At the DSH level, HfGeO4 (I41/amd, tetragonal) shows a computed VBM–CBM gap of 7.60 eV.
At the LDA level, GeS2 (P42/nmc) shows a median optical excitation energy of 5.339 eV.
At the rVV10 level, a neutral missing W atom (VW) (site 2 of 3) in W3MoSSe7 (Pm, monoclinic) (supercell size: 24 atoms) shows a computed highest occupied to lowest unoccupied eigenvalue gap of 0.000 eV.
At the r2SCAN level, the (11-20) surface of TiNbAlN (P-6m2, hexagonal) (slab thickness = 6.0 Å) shows an average DOS within approximately ±0.2 eV of the Fermi level of 0.582 states/eV per atom.
At the PET-OMAD-S (machine-learned potential) level, a neutral missing Ge atom (VGe) in LaRu2GeN (Cmcm, orthorhombic) (vs. pure elements, 30 atoms/cell) shows a defect formation enthalpy ΔH_f of 3.49 eV.
At the r2SCAN level, the (100) surface of Sr2InSn (P21/m, monoclinic) (slab thickness = 12.5 Å) shows an average DOS within approximately ±0.2 eV of the Fermi level of 0.604 states/eV per atom.
At the MACE-MPA-0 (machine-learned potential) level, Na4NiPtSe4 (Cm, monoclinic) shows a volume of 22.3 Å³ per atom.
At the EAM (force field) level, Pd3Al (I4/mcm, tetragonal) (remark: doubtful) shows an aggregate compressional wave velocity V_P of 4.713 km s⁻¹, an isotropic aggregate V_S of 2.138 km s⁻¹ and a Debye temperature from elastic constants of 289.9 K.
According to HSE06, the (100) surface of CaAl2Te4 (P4/nbm, tetragonal) (slab thickness = 4.0 Å) has a computed E_g (direct) of 2.973 eV.
According to HISS, the (001) surface of TiPd4Ni3Ge4 (P-42m, tetragonal) (slab thickness = 12.8 Å) (remark: doubtful: it includes the strain energy of another functional's geometry) has a specific surface energy of 0.92 J m⁻².
According to optB86b-vdW, a sheet of ZrICl (C2/m) (1 layer) has an electron affinity of 3.61 eV.
At the r2SCAN level, InSnBi (P3m1, trigonal) shows an average DOS within approximately ±0.4 eV of the Fermi level of 0.439 states/eV per atom.
At the MACE-MPA-0 (machine-learned potential) level, the (001) surface of Rh3Ni2CuAl6 (C2/m, monoclinic) (slab thickness = 12.4 Å) shows a specific surface energy of 1.53 J m⁻².
According to PBEsol, CaTi2Ir2 (I4/mmm, tetragonal) has a computed VBM–CBM gap of 0.00 eV.
According to r2SCAN, substitutional Hf on the Ga site (HfGa) in WZ GaAs (doped with 6.25% hafnium) has a unit-cell parameter a of 4.023 angstrom, a lattice parameter c of 6.616 angstrom, a ⟨d⟩ from the doped site to its 4 NNs of 2.582 angstrom and a volumetric strain based on volume per atom of 2.011 %.
At the r2SCAN level, the (101) surface of Ti5Ga3 (I4/mcm, tetragonal) (slab thickness = 8.9 Å) shows an average DOS within approximately ±0.2 eV of the Fermi level of 0.654 states/eV per atom, a spin polarization P close to the Fermi level of 11.70 % and a highest spin magnetic moment among all atomic sites of 1.227 Bohr magnetons.